{"compound": "TiNb2Se", "space_group": "P4/nmm, No. 129", "method": "r2SCAN meta-GGA", "enthalpy of formation [eV per atom]": -0.6}
{"compound": "Ni2O(O2)", "space_group": "R-3m, No. 166", "method": "r2SCAN+U", "enthalpy of formation [eV per atom]": -0.9, "observed": "Ni2O(O2) (phase not stated): formation enthalpy -485.7 kJ/mol (298 K)"}
{"compound": "MgSn2WO6", "space_group": "R3", "method": "r2SCAN meta-GGA", "net magnetization [Bohr magnetons per atom]": 0.0}
{"compound": "Mo2Si3As3SeS3", "space_group": "P-6, No. 174", "method": "HSE06 hybrid DFT", "calculated minimum direct band gap [eV]": 1.71}
{"compound": "DyTa4Hg5", "space_group": "Cmmm, No. 65", "method": "Meep, on r2SCAN", "dense L/S contrast of the mask [%]": 92.3, "mask's best-focus shift between two pitches [nm]": 11.6}
{"compound": "Tl2CuAsO4", "space_group": "P21/c, No. 14", "method": "r2SCAN+U", "calculated minimum direct band gap [eV]": 2.43}
{"compound": "Y2O2(O2)", "space_group": "C2/m", "method": "r2SCAN+rVV10", "largest longitudinal-mode acousto-optic figure of merit [10⁻¹⁵ s³/kg]": 0.78, "largest Brillouin scattering figure of merit n⁷p²/ρv [10⁻⁹ m² s/kg]": 67.0, "pressure coefficient of the mean refractive index [10⁻³ per GPa]": 2.77, "maximum stress-optic coefficient [per TPa]": 35.7}
{"compound": "AuS", "space_group": "Cccm", "method": "r2SCAN meta-GGA", "enthalpy of formation [eV per atom]": -0.1}
{"compound": "ZnBe3Se4", "space_group": "I-42m, No. 121", "method": "HSE06 hybrid DFT", "net magnetization [Bohr magnetons per atom]": 0.0}
{"compound": "TiO2", "space_group": "Pbcn, No. 60", "method": "HSE06, of the electrons alone, at long wavelengths", "Δn": 0.116, "index of refraction (n)": 2.446, "observed": "TiO2 (anatase, I41/amd): refractive index 2.554 (at 589 nm); TiO2 (rutile, P42/mnm): size of the birefringence 0.287 (visible)"}
{"compound": "Cs2MgHg2Te4", "space_group": "I222, No. 23", "method": "r2SCAN+rVV10", "bulk modulus K [GPa]": 20}
{"compound": "NiHf2S4", "space_group": "Cm", "method": "r2SCAN meta-GGA", "density ρ [g/cm^3]": 6.80, "energy relative to competing phases [meV atom⁻¹]": 14}